Relaxed structures from a DFT study of Bi on Ag's site at the 1/2⟨110⟩ edge dislocation in Ag (Fm-3m)

They can include metastable forms and reference structures, such as a clean host or a free molecule. Learned potentials proposed many of the starting structures, and made any amorphous part.

The defect in the dipole's cell (Ag743Bi), relaxed in PBEsol with the first 502 atoms held:
744
Lattice="44.7243 0 0 0.0742 28.0606 2.4825 0 0 9.93" pbc="T T T"
Ag 2.851 1.278 0.74
Ag 5.831 1.37 0.713
Ag 8.823 1.406 0.7
Ag 11.834 1.407 0.698
Ag 14.84 1.382 0.706
Ag 21.371 8.113 0.733
Ag 38.652 0.923 0.821
Ag 41.619 1.02 0.801
Ag 44.594 1.149 0.772
Ag 2.205 8.219 0.763
Ag 18.615 8.267 0.823
Ag 4.942 8.344 0.886
Ag 15.89 8.344 0.969
Ag 7.666 8.354 1.034
Ag 10.408 8.318 1.119
Ag 13.159 8.323 1.093
Ag 7.291 3.689 1.427
Ag 10.323 3.689 1.405
Ag 13.361 3.683 1.412
Ag 16.388 3.652 1.448
Ag 1.283 3.509 1.516
Ag 19.396 3.549 1.497
Ag 4.277 3.631 1.471
Ag 28.517 10.221 1.529
Ag 31.339 10.193 1.513
Ag 34.165 10.188 1.512
Ag 36.99 10.206 1.524
Ag 39.812 10.262 1.542
Ag 34.188 3.17 1.587
Ag 37.128 3.201 1.586
Ag 40.073 3.27 1.574
Ag 43.03 3.377 1.551
Ag 25.702 10.288 1.553
Ag 22.903 10.407 1.585
Ag 42.62 10.367 1.566
Ag 0.684 10.513 1.605
Ag 20.121 10.562 1.635
Ag 39.712 17.345 1.584
Ag 3.462 10.659 1.667
Ag 6.243 10.733 1.748
Ag 17.342 10.686 1.708
Ag 42.49 17.479 1.653
Ag 0.55 17.631 1.697
Ag 3.353 17.748 1.724
Ag 6.171 17.817 1.743
Ag 14.646 17.824 1.748
Ag 9.02 10.729 1.817
Ag 11.79 10.718 1.832
Ag 14.562 10.723 1.789
Ag 8.997 17.844 1.758
Ag 11.822 17.844 1.761
Ag 8.808 5.973 2.09
Ag 11.844 5.965 2.076
Ag 14.892 5.957 2.115
Ag 17.975 5.896 2.209
Ag 5.738 5.956 2.161
Ag 41.464 5.625 2.344
Ag 23.972 5.651 2.331
Ag 44.409 5.737 2.311
Ag 21.005 5.773 2.288
Ag 2.676 5.865 2.253
Ag 38.246 19.675 2.345
Ag 29.819 5.511 2.363
Ag 32.726 5.492 2.366
Ag 35.631 5.503 2.367
Ag 38.542 5.545 2.361
Ag 26.904 5.562 2.354
Ag 35.565 12.558 2.35
Ag 38.371 12.588 2.378
Ag 41.173 12.672 2.41
Ag 43.964 12.809 2.443
Ag 7.437 27.154 2.445
Ag 10.408 27.176 2.444
Ag 13.383 27.163 2.445
Ag 2.026 12.96 2.481
Ag 18.78 12.996 2.5
Ag 4.818 13.067 2.527
Ag 40.976 19.775 2.482
Ag 40.269 26.726 2.541
Ag 43.249 26.849 2.509
Ag 1.503 26.981 2.479
Ag 4.472 27.089 2.455
Ag 16.354 27.112 2.452
Ag 7.614 13.105 2.576
Ag 10.404 13.104 2.605
Ag 13.193 13.098 2.594
Ag 15.985 13.076 2.55
Ag 43.745 19.926 2.555
Ag 1.839 20.052 2.575
Ag 4.688 20.14 2.578
Ag 7.549 20.188 2.581
Ag 10.413 20.203 2.584
Ag 13.275 20.193 2.583
Ag 37.287 26.649 2.564
Ag 1.36 1.215 3.238
Ag 4.34 1.331 3.207
Ag 7.325 1.394 3.187
Ag 10.328 1.41 3.181
Ag 13.339 1.399 3.183
Ag 16.335 1.353 3.197
Ag 31.307 7.837 3.17
Ag 34.17 7.833 3.171
Ag 25.595 7.933 3.179
Ag 28.447 7.867 3.174
Ag 37.033 7.854 3.174
Ag 39.893 7.911 3.177
Ag 22.768 8.042 3.195
Ag 42.737 8.008 3.181
Ag 0.821 8.142 3.21
Ag 36.953 14.933 3.188
Ag 39.749 14.986 3.238
Ag 37.169 0.891 3.308
Ag 40.134 0.966 3.295
Ag 43.105 1.082 3.269
Ag 19.987 8.192 3.252
Ag 3.578 8.291 3.299
Ag 42.539 15.107 3.282
Ag 0.601 15.26 3.319
Ag 17.251 8.322 3.375
Ag 6.304 8.363 3.445
Ag 3.395 15.386 3.351
Ag 6.198 15.457 3.383
Ag 9.004 15.478 3.409
Ag 11.808 15.476 3.415
Ag 14.612 15.46 3.395
Ag 0.195 22.325 3.434
Ag 3.134 22.431 3.405
Ag 6.052 22.502 3.391
Ag 8.961 22.537 3.387
Ag 11.866 22.54 3.388
Ag 14.774 22.515 3.392
Ag 14.527 8.338 3.522
Ag 41.941 22.197 3.485
Ag 9.034 8.334 3.572
Ag 11.785 8.315 3.603
Ag 38.895 22.092 3.571
Ag 5.781 3.67 3.93
Ag 8.806 3.692 3.894
Ag 11.843 3.686 3.887
Ag 14.876 3.675 3.91
Ag 41.549 3.32 4.047
Ag 44.516 3.442 4.017
Ag 2.778 3.575 3.977
Ag 17.894 3.609 3.955
Ag 27.108 10.249 4.022
Ag 29.928 10.204 4.002
Ag 32.752 10.188 3.993
Ag 35.578 10.193 3.999
Ag 38.402 10.228 4.015
Ag 24.3 10.341 4.05
Ag 41.218 10.309 4.035
Ag 38.321 17.31 4.025
Ag 35.658 3.181 4.069
Ag 38.599 3.23 4.064
Ag 44.016 10.436 4.065
Ag 21.511 10.482 4.09
Ag 2.073 10.59 4.115
Ag 41.101 17.405 4.104
Ag 18.733 10.634 4.151
Ag 4.852 10.708 4.189
Ag 15.952 10.715 4.233
Ag 43.88 17.557 4.16
Ag 1.949 17.695 4.195
Ag 4.76 17.789 4.216
Ag 7.584 17.835 4.234
Ag 10.41 17.846 4.244
Ag 13.234 17.837 4.239
Ag 43.327 24.556 4.23
Ag 1.575 24.684 4.197
Ag 4.529 24.784 4.176
Ag 7.472 24.844 4.168
Ag 10.412 24.866 4.168
Ag 13.353 24.854 4.169
Ag 7.633 10.738 4.27
Ag 10.406 10.721 4.314
Ag 13.175 10.72 4.3
Ag 40.337 24.427 4.273
Ag 16.433 5.937 4.64
Ag 7.278 5.972 4.6
Ag 10.327 5.968 4.559
Ag 13.363 5.963 4.571
Ag 19.499 5.839 4.736
Ag 4.199 5.92 4.693
Ag 28.363 5.532 4.842
Ag 31.273 5.498 4.847
Ag 34.178 5.494 4.849
Ag 37.086 5.52 4.848
Ag 25.441 5.602 4.827
Ag 40.001 5.581 4.837
Ag 22.495 5.708 4.795
Ag 42.932 5.678 4.812
Ag 1.173 5.801 4.769
Ag 34.163 12.555 4.823
Ag 36.968 12.568 4.845
Ag 39.773 12.623 4.877
Ag 42.57 12.736 4.909
Ag 0.633 12.886 4.944
Ag 39.609 19.711 4.902
Ag 2.988 27.04 4.948
Ag 5.954 27.127 4.931
Ag 14.869 27.143 4.93
Ag 8.922 27.17 4.926
Ag 11.896 27.174 4.927
Ag 3.421 13.022 4.986
Ag 17.383 13.045 5.007
Ag 6.216 13.094 5.035
Ag 42.354 19.851 5.01
Ag 38.779 26.68 5.037
Ag 41.759 26.784 5.008
Ag 44.739 26.916 4.976
Ag 9.01 13.107 5.078
Ag 11.798 13.101 5.087
Ag 14.588 13.092 5.058
Ag 0.425 19.994 5.052
Ag 3.261 20.101 5.06
Ag 6.118 20.168 5.062
Ag 8.981 20.199 5.065
Ag 11.844 20.201 5.067
Ag 14.705 20.178 5.064
Ag 44.594 1.149 5.736
Ag 2.851 1.278 5.705
Ag 5.831 1.37 5.678
Ag 8.823 1.406 5.665
Ag 11.834 1.407 5.663
Ag 14.84 1.382 5.671
Ag 29.877 7.848 5.654
Ag 32.739 7.832 5.652
Ag 35.602 7.84 5.655
Ag 27.019 7.895 5.659
Ag 38.464 7.878 5.658
Ag 24.177 7.982 5.667
Ag 41.318 7.954 5.66
Ag 21.371 8.113 5.698
Ag 44.147 8.07 5.673
Ag 2.206 8.219 5.728
Ag 38.352 14.95 5.695
Ag 41.145 15.039 5.744
Ag 38.651 0.923 5.786
Ag 41.619 1.02 5.766
Ag 18.615 8.267 5.788
Ag 43.932 15.184 5.784
Ag 1.997 15.329 5.818
Ag 4.796 15.429 5.849
Ag 4.942 8.344 5.851
Ag 15.89 8.344 5.934
Ag 16.013 15.44 5.86
Ag 7.601 15.472 5.88
Ag 10.407 15.479 5.898
Ag 13.21 15.471 5.89
Ag 43.437 22.262 5.939
Ag 1.668 22.382 5.9
Ag 4.594 22.471 5.879
Ag 7.507 22.523 5.871
Ag 10.414 22.542 5.87
Ag 13.32 22.531 5.872
Ag 7.666 8.354 5.999
Ag 40.428 22.137 6.005
Ag 10.408 8.318 6.084
Ag 13.159 8.323 6.058
Ag 4.277 3.631 6.436
Ag 7.291 3.689 6.392
Ag 10.324 3.689 6.37
Ag 13.361 3.683 6.378
Ag 16.388 3.652 6.413
Ag 40.073 3.27 6.54
Ag 43.03 3.377 6.516
Ag 1.283 3.509 6.481
Ag 19.396 3.549 6.462
Ag 28.517 10.221 6.494
Ag 31.34 10.193 6.478
Ag 34.165 10.188 6.477
Ag 36.99 10.206 6.489
Ag 25.702 10.289 6.518
Ag 39.812 10.262 6.507
Ag 42.62 10.367 6.531
Ag 39.712 17.345 6.549
Ag 34.188 3.17 6.552
Ag 37.128 3.201 6.55
Ag 22.903 10.407 6.55
Ag 0.684 10.512 6.57
Ag 20.121 10.562 6.6
Ag 3.462 10.659 6.632
Ag 42.49 17.479 6.618
Ag 8.942 24.859 6.65
Ag 6.243 10.733 6.713
Ag 17.343 10.687 6.673
Ag 0.55 17.631 6.662
Ag 3.353 17.748 6.689
Ag 6.171 17.817 6.708
Ag 8.997 17.844 6.723
Ag 11.822 17.844 6.725
Ag 14.646 17.824 6.713
Ag 41.834 24.489 6.733
Ag 0.092 24.622 6.695
Ag 3.054 24.738 6.667
Ag 6.001 24.819 6.653
Ag 14.825 24.834 6.654
Ag 11.883 24.864 6.651
Ag 9.02 10.73 6.781
Ag 11.79 10.718 6.797
Ag 14.563 10.723 6.754
Ag 38.835 24.379 6.779
Ag 11.843 5.965 7.041
Ag 5.738 5.956 7.126
Ag 8.807 5.973 7.055
Ag 14.893 5.957 7.08
Ag 2.676 5.865 7.218
Ag 17.974 5.896 7.174
Ag 29.819 5.511 7.328
Ag 32.726 5.492 7.331
Ag 35.631 5.503 7.332
Ag 38.542 5.546 7.326
Ag 26.904 5.562 7.319
Ag 41.464 5.625 7.309
Ag 23.972 5.651 7.296
Ag 44.409 5.737 7.276
Ag 21.005 5.773 7.252
Ag 35.565 12.558 7.314
Ag 38.371 12.589 7.343
Ag 38.246 19.675 7.31
Ag 41.173 12.673 7.375
Ag 43.964 12.809 7.408
Ag 2.026 12.96 7.446
Ag 40.976 19.775 7.447
Ag 1.503 26.981 7.444
Ag 4.472 27.089 7.42
Ag 16.354 27.112 7.416
Ag 7.437 27.154 7.41
Ag 10.408 27.176 7.409
Ag 13.383 27.163 7.411
Ag 18.78 12.996 7.465
Ag 4.818 13.067 7.492
Ag 7.614 13.105 7.541
Ag 15.985 13.076 7.515
Ag 43.745 19.926 7.52
Ag 1.839 20.052 7.54
Ag 4.688 20.14 7.543
Ag 7.549 20.188 7.546
Ag 10.413 20.203 7.549
Ag 13.275 20.193 7.548
Ag 37.287 26.649 7.529
Ag 40.269 26.726 7.506
Ag 43.249 26.849 7.474
Ag 10.404 13.104 7.57
Ag 13.192 13.098 7.559
Ag 10.327 1.41 8.146
Ag 13.339 1.398 8.148
Ag 31.307 7.837 8.135
Ag 34.17 7.833 8.136
Ag 25.595 7.933 8.144
Ag 28.447 7.867 8.139
Ag 37.033 7.854 8.139
Ag 39.893 7.911 8.141
Ag 42.737 8.008 8.146
Ag 43.105 1.082 8.234
Ag 1.36 1.215 8.203
Ag 4.34 1.331 8.172
Ag 7.325 1.394 8.152
Ag 16.335 1.353 8.162
Ag 22.768 8.043 8.16
Ag 0.821 8.142 8.175
Ag 19.987 8.192 8.217
Ag 36.954 14.932 8.153
Ag 39.749 14.986 8.203
Ag 42.539 15.107 8.247
Ag 37.169 0.891 8.273
Ag 40.134 0.966 8.26
Ag 3.578 8.291 8.264
Ag 17.251 8.322 8.34
Ag 0.601 15.26 8.284
Ag 3.395 15.386 8.316
Ag 6.198 15.457 8.348
Ag 6.304 8.363 8.41
Ag 9.004 15.478 8.374
Ag 11.808 15.476 8.38
Ag 14.612 15.46 8.36
Ag 41.941 22.198 8.45
Ag 0.196 22.325 8.399
Ag 3.134 22.43 8.37
Ag 6.052 22.502 8.356
Ag 8.961 22.537 8.352
Ag 11.866 22.54 8.353
Ag 14.774 22.515 8.357
Ag 9.034 8.333 8.537
Ag 14.527 8.338 8.487
Ag 38.895 22.092 8.536
Ag 11.785 8.315 8.568
Ag 2.778 3.575 8.942
Ag 17.894 3.609 8.92
Ag 5.782 3.67 8.895
Ag 8.805 3.692 8.86
Ag 11.843 3.686 8.852
Ag 14.877 3.675 8.874
Ag 35.658 3.181 9.034
Ag 38.599 3.23 9.029
Ag 41.55 3.319 9.012
Ag 44.516 3.442 8.982
Ag 27.108 10.249 8.987
Ag 29.928 10.204 8.967
Ag 32.752 10.188 8.958
Ag 35.578 10.193 8.964
Ag 38.402 10.228 8.98
Ag 24.3 10.341 9.015
Ag 41.218 10.309 9
Ag 44.016 10.436 9.03
Ag 38.321 17.309 8.989
Ag 21.51 10.483 9.055
Ag 2.073 10.59 9.08
Ag 18.732 10.634 9.116
Ag 41.101 17.405 9.068
Ag 43.88 17.557 9.124
Ag 4.529 24.783 9.141
Ag 7.472 24.844 9.133
Ag 10.413 24.866 9.133
Ag 13.353 24.854 9.134
Ag 4.852 10.708 9.154
Ag 7.633 10.737 9.235
Ag 15.952 10.715 9.198
Ag 1.949 17.695 9.159
Ag 4.761 17.789 9.18
Ag 7.584 17.835 9.198
Ag 10.41 17.847 9.208
Ag 13.234 17.837 9.203
Ag 40.337 24.427 9.238
Ag 43.327 24.556 9.195
Ag 1.575 24.684 9.162
Ag 10.405 10.721 9.279
Ag 13.175 10.721 9.265
Ag 10.328 5.968 9.524
Ag 13.363 5.963 9.535
Ag 16.434 5.937 9.606
Ag 7.278 5.973 9.566
Ag 1.173 5.801 9.734
Ag 19.5 5.839 9.701
Ag 4.199 5.92 9.658
Ag 28.363 5.532 9.807
Ag 31.273 5.498 9.812
Ag 34.178 5.494 9.814
Ag 37.086 5.52 9.813
Ag 25.441 5.602 9.792
Ag 40.001 5.581 9.802
Ag 22.495 5.708 9.76
Ag 42.932 5.678 9.777
Ag 34.163 12.555 9.788
Ag 36.968 12.568 9.81
Ag 39.773 12.623 9.842
Ag 42.57 12.736 9.874
Ag 0.633 12.886 9.909
Ag 39.609 19.711 9.866
Ag 44.739 26.916 9.94
Ag 2.988 27.04 9.912
Ag 5.954 27.127 9.895
Ag 14.869 27.143 9.894
Ag 8.921 27.17 9.89
Ag 11.896 27.174 9.892
Ag 3.421 13.022 9.951
Ag 17.383 13.045 9.972
Ag 6.216 13.094 10
Ag 9.01 13.106 10.043
Ag 14.588 13.092 10.023
Ag 42.354 19.851 9.974
Ag 0.425 19.994 10.016
Ag 3.261 20.101 10.024
Ag 6.118 20.168 10.026
Ag 8.981 20.199 10.029
Ag 11.844 20.201 10.031
Ag 14.705 20.178 10.028
Ag 38.779 26.68 10.001
Ag 41.759 26.784 9.972
Ag 11.798 13.101 10.052
Ag 29.877 7.848 10.619
Ag 32.739 7.832 10.617
Ag 35.602 7.84 10.62
Ag 27.019 7.895 10.624
Ag 38.464 7.878 10.623
Ag 24.177 7.982 10.632
Ag 41.318 7.954 10.625
Ag 44.147 8.07 10.638
Ag 38.352 14.95 10.66
Ag 41.145 15.039 10.708
Ag 43.932 15.184 10.748
Ag 1.997 15.329 10.782
Ag 4.796 15.429 10.813
Ag 16.014 15.439 10.824
Ag 7.601 15.472 10.844
Ag 4.595 22.471 10.843
Ag 7.507 22.523 10.835
Ag 10.414 22.542 10.834
Ag 13.32 22.531 10.836
Ag 10.406 15.479 10.862
Ag 13.21 15.471 10.854
Ag 43.437 22.262 10.903
Ag 1.668 22.382 10.864
Ag 40.428 22.137 10.969
Ag 3.054 24.739 11.631
Ag 6.002 24.819 11.617
Ag 14.825 24.834 11.618
Ag 8.943 24.859 11.614
Ag 11.883 24.864 11.615
Ag 38.835 24.379 11.743
Ag 41.834 24.489 11.697
Ag 0.092 24.622 11.659
Ag 17.828 1.311 0.727
Ag 26.771 0.95 0.802
Ag 29.741 0.887 0.815
Ag 32.713 0.861 0.824
Ag 35.689 0.873 0.828
Ag 23.795 1.06 0.781
Ag 20.813 1.189 0.756
Ag 22.385 3.416 1.536
Ag 28.304 3.218 1.577
Ag 31.247 3.179 1.582
Ag 25.354 3.298 1.562
Ag 25.824 17.34 1.585
Ag 23.044 17.502 1.651
Ag 20.263 17.663 1.692
Ag 17.461 17.766 1.722
Ag 30.026 19.71 2.196
Ag 32.776 19.712 2.154
Ag 35.522 19.683 2.213
Ag 32.762 12.555 2.338
Ag 27.306 19.607 2.311
Ag 27.156 12.602 2.387
Ag 29.959 12.565 2.353
Ag 24.355 12.697 2.422
Ag 21.566 12.849 2.456
Ag 24.549 19.776 2.474
Ag 21.784 19.958 2.548
Ag 28.285 26.667 2.544
Ag 25.289 26.764 2.513
Ag 22.304 26.89 2.488
Ag 19.322 27.019 2.469
Ag 18.971 20.077 2.566
Ag 16.129 20.153 2.576
Ag 31.284 26.631 2.561
Ag 34.299 26.629 2.577
Ag 19.316 1.258 3.225
Ag 28.584 14.937 3.193
Ag 31.374 14.934 3.152
Ag 34.162 14.926 3.152
Ag 25.786 14.992 3.246
Ag 28.252 0.91 3.292
Ag 31.238 0.882 3.31
Ag 34.208 0.869 3.312
Ag 25.287 0.996 3.273
Ag 22.299 1.129 3.256
Ag 22.994 15.132 3.286
Ag 20.209 15.296 3.321
Ag 17.414 15.406 3.359
Ag 20.595 22.36 3.421
Ag 17.68 22.455 3.4
Ag 23.514 22.229 3.452
Bi 26.707 22.126 3.604
Ag 29.868 22.074 3.686
Ag 32.825 22.065 3.681
Ag 35.837 22.055 3.65
Ag 29.999 17.311 3.947
Ag 32.772 17.311 3.92
Ag 23.874 3.35 4.033
Ag 20.891 3.485 4
Ag 27.221 17.302 4.029
Ag 35.543 17.295 3.951
Ag 29.774 3.193 4.063
Ag 32.72 3.175 4.068
Ag 26.831 3.251 4.054
Ag 24.431 17.406 4.104
Ag 21.656 17.592 4.156
Ag 18.864 17.722 4.19
Ag 16.054 17.8 4.218
Ag 22.19 24.604 4.214
Ag 19.237 24.722 4.189
Ag 16.292 24.806 4.175
Ag 28.351 24.427 4.344
Ag 31.321 24.371 4.349
Ag 37.336 24.352 4.32
Ag 25.136 24.511 4.261
Ag 34.324 24.347 4.351
Ag 31.399 19.713 4.646
Ag 34.152 19.7 4.654
Ag 31.359 12.561 4.825
Ag 28.657 19.675 4.751
Ag 36.887 19.668 4.756
Ag 25.755 12.642 4.889
Ag 28.557 12.58 4.852
Ag 22.96 12.77 4.922
Ag 25.901 19.649 4.931
Ag 17.834 27.073 4.942
Ag 20.174 12.93 4.959
Ag 23.171 19.884 5.009
Ag 20.381 20.025 5.044
Ag 26.787 26.699 5.004
Ag 23.774 26.843 4.992
Ag 20.803 26.963 4.965
Ag 17.552 20.121 5.053
Ag 32.809 26.641 5.06
Ag 35.801 26.636 5.055
Ag 29.818 26.677 5.052
Ag 32.768 14.929 5.629
Ag 35.557 14.925 5.648
Ag 23.801 1.05 5.745
Ag 20.81 1.193 5.723
Ag 17.825 1.313 5.693
Ag 29.977 14.94 5.652
Ag 27.185 14.962 5.703
Ag 26.77 0.94 5.765
Ag 29.734 0.877 5.779
Ag 32.723 0.869 5.795
Ag 35.693 0.876 5.795
Ag 24.39 15.058 5.751
Ag 21.605 15.222 5.786
Ag 18.813 15.359 5.822
Ag 22.071 22.302 5.925
Ag 19.138 22.413 5.892
Ag 16.225 22.489 5.876
Ag 25.033 22.151 6.043
Ag 37.365 22.064 6.096
Ag 28.358 22.084 6.205
Ag 31.334 22.072 6.175
Ag 34.325 22.058 6.155
Ag 31.386 17.313 6.408
Ag 34.157 17.303 6.411
Ag 28.303 3.213 6.541
Ag 31.243 3.174 6.546
Ag 25.355 3.294 6.526
Ag 22.389 3.412 6.499
Ag 28.609 17.314 6.469
Ag 36.932 17.293 6.467
Ag 25.827 17.345 6.566
Ag 23.05 17.509 6.617
Ag 20.265 17.664 6.656
Ag 17.462 17.767 6.687
Ag 26.727 24.379 6.735
Ag 23.685 24.534 6.719
Ag 20.714 24.666 6.686
Ag 17.765 24.768 6.664
Ag 35.83 24.342 6.822
Ag 29.82 24.38 6.832
Ag 32.823 24.358 6.841
Ag 32.779 19.71 7.12
Ag 30.029 19.706 7.164
Ag 35.523 19.682 7.178
Ag 29.958 12.568 7.318
Ag 32.762 12.553 7.302
Ag 27.291 19.697 7.303
Ag 27.155 12.608 7.353
Ag 24.356 12.702 7.389
Ag 21.567 12.852 7.421
Ag 19.318 27.023 7.437
Ag 24.554 19.788 7.461
Ag 21.785 19.961 7.514
Ag 18.971 20.078 7.532
Ag 16.129 20.153 7.541
Ag 31.309 26.649 7.544
Ag 34.308 26.636 7.545
Ag 25.295 26.748 7.466
Ag 28.28 26.656 7.493
Ag 22.295 26.895 7.462
Ag 31.376 14.928 8.116
Ag 34.163 14.925 8.116
Ag 25.286 0.995 8.24
Ag 22.31 1.119 8.215
Ag 19.319 1.255 8.19
Ag 28.582 14.947 8.157
Ag 25.786 15.003 8.214
Ag 28.253 0.905 8.259
Ag 31.222 0.863 8.265
Ag 34.205 0.865 8.278
Ag 22.997 15.14 8.251
Ag 20.21 15.297 8.286
Ag 17.414 15.405 8.323
Ag 23.553 22.229 8.432
Ag 20.602 22.36 8.387
Ag 17.679 22.455 8.365
Ag 26.649 22.113 8.522
Ag 29.823 22.07 8.648
Ag 35.839 22.056 8.615
Ag 32.822 22.065 8.651
Ag 30.006 17.301 8.909
Ag 32.774 17.308 8.885
Ag 35.544 17.295 8.915
Ag 29.775 3.191 9.025
Ag 32.716 3.168 9.031
Ag 26.831 3.251 9.017
Ag 23.874 3.352 8.996
Ag 20.894 3.481 8.964
Ag 27.221 17.323 8.997
Ag 24.436 17.425 9.077
Ag 21.659 17.593 9.121
Ag 16.293 24.807 9.14
Ag 18.864 17.72 9.154
Ag 16.053 17.799 9.183
Ag 28.246 24.357 9.235
Ag 25.208 24.454 9.185
Ag 22.203 24.598 9.18
Ag 19.239 24.721 9.156
Ag 34.324 24.346 9.318
Ag 31.305 24.359 9.32
Ag 37.336 24.353 9.285
Ag 31.405 19.709 9.611
Ag 34.154 19.7 9.619
Ag 28.666 19.67 9.694
Ag 36.888 19.668 9.721
Ag 28.557 12.58 9.815
Ag 31.361 12.556 9.79
Ag 25.754 12.643 9.852
Ag 22.959 12.771 9.885
Ag 20.172 12.928 9.924
Ag 25.934 19.73 9.862
Ag 23.803 26.817 9.943
Ag 20.809 26.959 9.929
Ag 17.835 27.073 9.907
Ag 23.18 19.882 9.973
Ag 20.383 20.023 10.007
Ag 17.552 20.12 10.018
Ag 29.774 26.636 9.995
Ag 32.801 26.633 10.026
Ag 35.8 26.636 10.022
Ag 26.787 26.705 9.96
Ag 29.983 14.928 10.614
Ag 32.77 14.928 10.594
Ag 35.558 14.924 10.614
Ag 27.185 14.957 10.666
Ag 24.388 15.056 10.715
Ag 21.602 15.218 10.75
Ag 18.813 15.359 10.787
Ag 16.225 22.489 10.842
Ag 25.033 22.164 10.894
Ag 22.07 22.298 10.882
Ag 19.139 22.411 10.855
Ag 28.266 22.072 11.003
Ag 31.311 22.068 11.128
Ag 34.323 22.058 11.119
Ag 37.365 22.064 11.062
Ag 28.623 17.285 11.425
Ag 31.391 17.312 11.373
Ag 34.158 17.303 11.377
Ag 36.932 17.293 11.432
Ag 20.719 24.663 11.647
Ag 17.765 24.767 11.628
Ag 26.717 24.437 11.658
Ag 23.702 24.528 11.665
Ag 29.763 24.349 11.764
Ag 32.81 24.349 11.8
Ag 35.829 24.341 11.787
